[LAK] TiS (P-6m2): density of states N(E) averaged over approximately EF ± 0.4 eV = 0.232 states/eV per atom
[DFT-r2SCAN] Ti6Sn2O (Fm-3m), (111) surface plane, t_film = 14.3 Å: density of states N(E) averaged over approximately EF ± 0.2 eV = 1.176 states/eV per atom